DFT results

Compound, Symmetry, System, Theory, Remark, Electron band mass [m₀], expt.
TlGaSSe, #156, -, PBE+D3(BJ), doubtful: the gap is so narrow that the bands may be inverted, 0.07, -
InGa3Se3S, #156, -, r2SCAN+D3(BJ), -, 0.18, -
ScInBi2O6, #146, under +4.5% shear between [0001] and [11-20], LDA, doubtful, 0.78, -
GeSiN2O, #8, -1% uniaxial deformation along [100], GGA-PBE, -, 0.45, -
2H-silicon carbide, -, +2.4% biaxial (10-10) strain at constant perpendicular cell length, GGA-PBE, -, 0.37, "unstrained SiC (α, P63mc): electron mass = 0.6 m_e (averaged effective mass)"
In4Se3S, #156, (0001) plane strained biaxially by +1.5%, PBE+D3(BJ), doubtful: the gap is so narrow that the bands may be inverted, 0.06, -
lithium niobate-type zinc metagermanate, -, -, GGA-PBE, -, 0.19, -
Sn2S3Se, #44, -2.4% uniaxial deformation along [100], LDA, -, 0.37, -
CuAu-ordered AlInAs2, #115, -, PBEsol+D3, -, 0.06, -
Se, P3121, +3% biaxial strain in the (0001) plane, r2SCAN+rVV10, -, 0.26, -
Ga6AlAs7, #160, "under uniaxial strain of +3% in the [1-100] direction, other dimensions fixed", GGA-PBEsol, doubtful: the gap is so narrow that the bands may be inverted, 0.02, -
Al3AsSb2, P3m1, "-3% biaxial strain in the (10-10) plane, other dimensions held", revTPSS, doubtful, 0.15, -
SnSi3O8, #71, -, WC, -, 0.35, -
CsTlCl3, Fm-3m, "+2% uniaxial strain along [110], other dimensions held", LDA, doubtful, 0.30, -
BiInSb4Te9, -, "sheet, biaxial in-plane strain ε = +1.6%", GGA-PBE, -, 0.57, -
ScInN2, P4/mmm, -, r²SCAN, -, 0.13, -
cubic barium titanate, -, +1% uniaxial deformation along [110], GLLB-SC, -, 0.76, "unstrained BaTiO3 (phase not stated): electron mass = 10 m_e (smallest effective mass, slightly oxygen-deficient)"
Ag6BiSbSe6, #146, -, GGA-PBE, -, 0.38, -
GeSi2N4, #11, +0.5% uniaxial deformation along [001], GGA-PBE, -, 0.42, -
W4SeTe7, #156, -, rev-vdW-DF2, doubtful, 0.52, -
Mo2SSe3, #187, (0001) plane strained biaxially by -1%, GFN1-xTB (tight binding), doubtful: it relaxed to a cell whose proportions differ from the given one's by over 8%, 1.79, -
TaIrO4, P21/c, at 10 GPa, r²SCAN, -, 0.84, -
NaLaZr2O6, P4/mmm, -, GGA-PBE, doubtful, 0.80, -
KCdLuH6, P3m1, -, GGA-PBEsol, -, 0.39, -